Cr3GaC2 in P63/mmc, -0.5% uniaxial strain along [11-20] / HSEsol / calculated band gap: 0.00 eV
Ni2Ag7 in No. 139, started as I4/mmm / DFT (PBEsol) / density of states within about 0.2 eV of the Fermi energy: 0.568 states/eV per atom